Computed values

[GGA-PBE] ordered Hg₀.₅Zn₀.₅S (P3m1, no. 156), indium substitutional on mercury (site 2 of 3), sublattice concentration 1/9: lattice parameter a = 4.028 Å, unit cell dimension c = 20.22 Å, avg. dopant–NN distance (4 neighbors) = 2.524 Å, per-atom volume change ΔV/V_0 = 0.934 %
[GGA-PBEsol] spinel CdIn₂O₄: lattice parameter a = 9.191 Å, D_calc = 6.948 g/cm^3, ⟨d_NN⟩ = 2.188 Å, mean bond length at the Cd site for 4-fold coordination = 2.193 Å; vs expt.: a = 9.167 Å (spinel), density = 6.92 g/cm³ (spinel, powder)
[GGA-PBEsol] NaBiHf₂O₆ (Amm2, no. 38): lattice parameter a = 8.189 Å, unit-cell parameter b = 5.710 Å, unit cell dimension c = 5.895 Å, D_calc = 8.254 g/cm^3, ⟨d_NN⟩ = 2.076 Å, mean bond length at the Na site for 20-fold coordination = 3.224 Å
[LDA] Pt₂Ni₃Cu, (001)-oriented slab, film thickness ca. 12 Å, Miller indices {101} referred to the underlying tetragonal lattice (remark: doubtful): lattice parameter a = 2.621 Å, unit-cell parameter b = 4.361 Å, ⟨d_NN⟩ = 2.491 Å, vertical distance between the top and bottom atoms = 10.31 Å
[GGA-PBE] D019 MoCo3 (P63/mmc), Cu substituting for Co, 1 in 18: lattice parameter a = 5.113 Å, unit cell dimension c = 4.095 Å, avg. dopant–NN distance (12 neighbors) = 2.557 Å, per-atom volume change ΔV/V_0 = 0.516 %
[r²SCAN] Zr₂Ta₅C₇ (C2/m, no. 12): lattice parameter a = 5.540 Å, unit-cell parameter b = 3.198 Å, unit cell dimension c = 18.42 Å
[GGA-PBE] PbSbO₂Br (I4mm, no. 107): lattice parameter a = 3.932 Å, unit cell dimension c = 13.31 Å, D_calc = 7.117 g/cm^3, ⟨d_NN⟩ = 2.474 Å, closest atom–atom distance = 2.186 Å
[GGA-PBEsol] FeCoB (Ima2), C substituting for B, 25% C: lattice parameter a = 4.222 Å, unit-cell parameter b = 4.917 Å, unit cell dimension c = 4.899 Å, avg. dopant–NN distance (10 neighbors) = 2.094 Å, per-atom volume change ΔV/V_0 = -0.843 %
[GGA-PBEsol] ordered Ge₁.₅Si₁.₅N₄ (R3̄m, no. 166), aluminum substitutional on silicon (6-fold site), sublattice concentration 1/6: lattice parameter a = 5.676 Å, unit cell dimension c = 13.88 Å, avg. dopant–NN distance (6 neighbors) = 1.990 Å, per-atom volume change ΔV/V_0 = 1.147 %
[GGA-PBEsol] WHfO₄ (Pmmm, no. 47): lattice parameter a = 3.029 Å, unit-cell parameter b = 6.837 Å, unit cell dimension c = 6.858 Å, D_calc = 9.971 g/cm^3, ⟨d_NN⟩ = 2.023 Å, closest atom–atom distance = 1.989 Å
[GGA-PBEsol] ordered AlAs₀.₇₅Sb₀.₂₅ (Cm, no. 8), silicon substitutional on aluminum (site 4 of 4), ε_biaxial = +1.2%, strain plane (101̄0) in the ordered-cell basis, doping level 1/16: lattice parameter a = 7.039 Å, unit-cell parameter b = 4.149 Å, unit cell dimension c = 13.77 Å, avg. dopant–NN distance (4 neighbors) = 2.516 Å, per-atom volume change ΔV/V_0 = -0.233 %
[r²SCAN+rVV10] WMoSe2Te2 (P3m1), S substituting for Se (site 1 of 4), 1 in 12: lattice parameter a = 3.411 Å, unit cell dimension c = 27.33 Å, avg. dopant–NN distance (3 neighbors) = 2.421 Å, per-atom volume change ΔV/V_0 = -0.478 %
[GGA-PBE] W₂MoSi₆ (C2/m, no. 12): lattice parameter a = 8.502 Å, unit-cell parameter b = 3.228 Å, unit cell dimension c = 9.677 Å
[GGA-PBEsol] TaMoCo₄ (F4̄3m, no. 216), niobium substitutional on tantalum, sublattice concentration 1/4: lattice parameter a = 6.581 Å, avg. dopant–NN distance (16 neighbors) = 2.761 Å, per-atom volume change ΔV/V_0 = 0.011 %
[r²SCAN] TaSn3Se8, Sb substituting for Sn (site 1 of 2) in a sheet, 1 in 6: lattice parameter a = 6.685 Å, unit-cell parameter b = 7.650 Å, vertical distance between the top and bottom atoms = 3.453 Å, avg. dopant–NN distance (6 neighbors) = 2.812 Å, relative variation of the area per atom = 0.537 %
[PBE+D3(BJ)] ordered W₀.₅Mo₀.₅Te₂ (P2₁/m, no. 11), chlorine substitutional on tellurium (site 3 of 4), sublattice concentration 1/16: lattice parameter a = 6.262 Å, unit-cell parameter b = 3.451 Å, unit cell dimension c = 13.69 Å, avg. dopant–NN distance (3 neighbors) = 2.472 Å, per-atom volume change ΔV/V_0 = 0.149 %